Calculated properties

* gas-phase reaction Al(NMe2)2(OH) → Al(NMe2)(OH) + NMe2: a collision-limit estimate on ωB97M(2)//PBE0-D3(BJ) (remark: not checked against measurements) maximum possible log10 k∞ at 200 °C, k∞ in s⁻¹ -22.3, maximum possible log10 k∞ at 300 °C, k∞ in s⁻¹ -15.0, maximum possible log10 k∞ at 400 °C, k∞ in s⁻¹ -9.9
* gas-phase reaction POCl3 → PCl3 + O: a collision-limit estimate on ωB97M(2)//PBE0-D3(BJ) (remark: not checked against measurements) maximum possible log10 k∞ at 200 °C, k∞ in s⁻¹ -38.7, maximum possible log10 k∞ at 300 °C, k∞ in s⁻¹ -28.9, maximum possible log10 k∞ at 400 °C, k∞ in s⁻¹ -22.0
* gas-phase reaction ZrCl3(OSiMe3) → ZrCl3 + OSiMe3: a collision-limit estimate on ωB97M(2)//PBE0-D3(BJ) (remark: not checked against measurements) maximum possible log10 k∞ at 200 °C, k∞ in s⁻¹ -43.2, maximum possible log10 k∞ at 300 °C, k∞ in s⁻¹ -32.2, maximum possible log10 k∞ at 400 °C, k∞ in s⁻¹ -24.6
* gas-phase reaction Mo(CO)5(py) → Mo(CO)5 + pyridine, py: pyridine: a collision-limit estimate on CCSD(T)//PBE0-D3(BJ) (remark: not checked against measurements) maximum possible log10 k∞ at 200 °C, k∞ in s⁻¹ 2.8, maximum possible log10 k∞ at 300 °C, k∞ in s⁻¹ 5.6, maximum possible log10 k∞ at 400 °C, k∞ in s⁻¹ 7.6
* gas-phase reaction GeCl2(OiPr)2 → GeCl(OiPr)2 + Cl: a collision-limit estimate on ωB97M(2)//PBE0-D3(BJ) (remark: not checked against measurements) maximum possible log10 k∞ at 200 °C, k∞ in s⁻¹ -26.1, maximum possible log10 k∞ at 300 °C, k∞ in s⁻¹ -18.5, maximum possible log10 k∞ at 400 °C, k∞ in s⁻¹ -13.2
* gas-phase reaction BMe2(SMe) → BMe2 + SMe: a collision-limit estimate on r²SCAN-D4//PBE0-D3(BJ) (remark: not checked against measurements) maximum possible log10 k∞ at 200 °C, k∞ in s⁻¹ -27.6, maximum possible log10 k∞ at 300 °C, k∞ in s⁻¹ -19.5, maximum possible log10 k∞ at 400 °C, k∞ in s⁻¹ -13.8
* gas-phase reaction HfCl3(OtBu) → HfCl2(OtBu) + Cl: a collision-limit estimate on r²SCAN-D4//PBE0-D3(BJ) (remark: not checked against measurements) maximum possible log10 k∞ at 200 °C, k∞ in s⁻¹ -38.8, maximum possible log10 k∞ at 300 °C, k∞ in s⁻¹ -29.0, maximum possible log10 k∞ at 400 °C, k∞ in s⁻¹ -22.1
* the gas-phase reaction Pt(CO)3(PMe3) → Pt(CO)2(PMe3) + CO: a collision-limit estimate on ωB97M-V//PBE0-D3(BJ) (remark: not checked against measurements) maximum possible log10 k∞ at 200 °C, k∞ in s⁻¹ 12.1
* gas-phase reaction Ti(NMe2)3(OSiH3) → Ti(NMe2)2(OSiH3) + NMe2: a collision-limit estimate on ωB97M-V//PBE0-D3(BJ) (remark: not checked against measurements; unsure, as CCSD(T) disagrees) maximum possible log10 k∞ at 200 °C, k∞ in s⁻¹ -13.9, maximum possible log10 k∞ at 300 °C, k∞ in s⁻¹ -7.9, maximum possible log10 k∞ at 400 °C, k∞ in s⁻¹ -3.7
* gas-phase reaction Cu(hfac)(PH3) → Cu(hfac) + PH3, hfac: hexafluoroacetylacetonato: a collision-limit estimate on r²SCAN-D4//PBE0-D3(BJ) (remark: not checked against measurements) maximum possible log10 k∞ at 200 °C, k∞ in s⁻¹ -2.8, maximum possible log10 k∞ at 300 °C, k∞ in s⁻¹ 0.6, maximum possible log10 k∞ at 400 °C, k∞ in s⁻¹ 2.9
* gas-phase reaction ZrCl3(dmp) → ZrCl3 + dmp, dmp: 3-dimethylaminopropyl: a collision-limit estimate on CCSD(T)//PBE0-D3(BJ) (remark: not checked against measurements) maximum possible log10 k∞ at 200 °C, k∞ in s⁻¹ -20.5, maximum possible log10 k∞ at 300 °C, k∞ in s⁻¹ -13.3, maximum possible log10 k∞ at 400 °C, k∞ in s⁻¹ -8.3
* gas-phase reaction ZnMe(OH) → ZnMe + OH: a collision-limit estimate on ωB97M(2)//PBE0-D3(BJ) (remark: not checked against measurements) maximum possible log10 k∞ at 200 °C, k∞ in s⁻¹ -31.0, maximum possible log10 k∞ at 300 °C, k∞ in s⁻¹ -22.6, maximum possible log10 k∞ at 400 °C, k∞ in s⁻¹ -16.8